Task: estimate the DD-PBE0 result for H interstitial defect in amorphous Ga₂O₃ (remark: a learned potential made the glass; not checked against measurements; leaves out levels buried in the valence band; some of its traps are shallow in r2SCAN, and may ionise in a larger cell).
Answer: standard deviation over sites of the filled Kohn-Sham defect level (charge -1, as a hydroxyl beside two trapped electrons) 0.55 eV

Q: What does PBEsol on rescaled r2SCAN geometries give for a free-standing 3.01 nm thick (111) film of RuAl (space group Pm3̄m) (35 atomic layers thick, Al-terminated top and bottom, current in the [101̄] direction at 300 K) (remark: not checked against measurements)?
A: The ballistic conductance per width (Fermi level shifted by -0.2 eV) is 39.6 G₀/nm, the ballistic conductance per width (Fermi level shifted by -0.1 eV) is 36.0 G₀/nm, the ballistic conductance per width (Fermi level shifted by +0.1 eV) is 32.8 G₀/nm and the ballistic conductance per width (Fermi level shifted by +0.2 eV) is 28.0 G₀/nm.

Task: estimate the r2SCAN+rVV10 result for HfBr4 adsorbed on β-Si3N4(0001) with 6.0 NH2 and 6.0 NH per nm² (coverage 0.67 per nm², intact).
Answer: deformation energy of the surface 0.80 eV, deformation energy of the adsorbate 1.72 eV, interaction energy of the deformed adsorbate and surface -3.81 eV, nonlocal dispersion term of the adsorption energy -0.50 eV, zero-point energy change on adsorption 0.01 eV and highest harmonic wavenumber of the adsorbate 250 cm-1

Q: What does ωB97M-V//PBE0-D3(BJ) in PySCF give for the gas-phase reaction CoF2 → CoF + F (remark: spin-contaminated)?
A: The reaction enthalpy at 298 K is 510.7 kJ/mol.

Task: estimate the RPBE on r2SCAN geometries result for Sn on Ru's site at the I2 stacking fault on (0001) in Ru (space group P6₃/mmc) (remark: not checked against measurements; the reference site may not be converged).
Answer: segregation energy (on the site nearest the fault plane, negative if bound) -0.768 eV

Task: estimate the rev-vdW-DF2 result for the band of the bend of CH bonded to two C and Hf (the 5th highest in wavenumber of 5 such; 3 modes per cell) at the reacting site before the step O-H* + O-Hf(C5H5)(NMe2)2* → (O)2Hf(C5H5)(NMe2)* + HNMe2 (earlier: HfCp(NMe2)3 binds at O-H and loses NMe2 as HNMe2) on amorphous SiO₂ with a surface OH density of 4.1 nm⁻² (A_cell = 1.5 nm²) (remark: not checked against measurements; one small patch, and a learned potential made the glass).
Answer: infrared intensity (per cell, field normal to the surface) 75 km/mol

Task: estimate the transition-state theory on ωB97M-V//r2SCAN+rVV10 result for the reaction O-H* + HfCp2Cl2 → O-Hf(C5H5)Cl2* + CpH (HfCp2Cl2 = dichlorobis(cyclopentadienyl)hafnium) at a full inhibitor layer of bis(dimethylamino)dimethylsilane (bound by SiMe2(NMe2)2 + H* → SiC4H12N* + C2H7N; 1.7 per nm²), less one molecule per cell, on a-HfO₂ (6.7 OH/nm²) (A = 1.19 nm², P = 10 Pa) (remark: not checked against measurements; from a constrained structure, not a true saddle; one patch of a glass that a learned potential made; with estimated vibrations).
Answer: log10 of the net rate per site in s⁻¹, ignoring competing reactions (150 °C) -16.5, log10 of the net rate per site in s⁻¹, ignoring competing reactions (250 °C) -11.8 and log10 of the net rate per site in s⁻¹, ignoring competing reactions (350 °C) -10.1

Q: What does r2SCAN give for a Zn atom (bonded to 5 O; 3.86 Å from the defect) at an O vacancy (charge 0; the missing O was bonded to 1 In and 3 Zn; nearest metals In at 1.5 Å, Zn at 1.7 Å, Zn at 2.4 Å, Zn at 2.4 Å and In at 3.4 Å) in In-Zn-O in the amorphous phase (In:Zn at. ratio 1:1) (remark: not checked against measurements; a learned potential made the glass; with the core hole its sign may differ)?
A: The initial-state Zn 1s binding-energy shift (relative to its element's mean in the defect-free film) is 0.06 eV and the initial-state Zn 1s binding-energy shift (relative to the same atom without the defect) is 0.33 eV.